DFT results

## wurtzite AlN [P6_3mc], silicon-on-nitrogen substitution (SiN)
DFT-r2SCAN results
defect emission linewidth (FWHM) at T = 300 K: 0.57 eV
HR factor of the defect: 8.6